Calculated properties

Compound	System	Method	Remark	Energy of the heaped or upright form less the flat-lying form [eV]
Ir_6 cluster supported on bare rutile TiO₂(110)	non-reacted adsorption configuration	DFT-PBEsol	the same calculation in r2SCAN+rVV10 missed its lab check; depends on the slab's thickness	-0.61